formula & case & functional & remark & ⁶⁷Zn NQCC (C_Q) [MHz] \\
\hline
a-In–Ga–Zn–O with cation ratio In:Ga:Zn = 2:1:2 & Zn atom (bonded to 4 O; 3.75 Å from the defect) at an O vacancy (charge +2; the missing O was bonded to 2 Ga and 1 Zn; nearest metals Zn at 2.1 Å, Ga at 2.3 Å, Ga at 2.8 Å, Zn at 3.1 Å and In at 3.1 Å) & HSE06 on r2SCAN geometries & such values missed their lab check; a learned potential made the glass & -21.7 \\
low-density a-InGaZnO₄ (ρ = 5.53 g/cm³) & Zn atom (bonded to 4 O at 1.88 to 2.05 Å), defect-free, quenched sample 8 & LAK on r2SCAN geometries & such values missed their lab check; a learned potential made the glass & 23.2 \\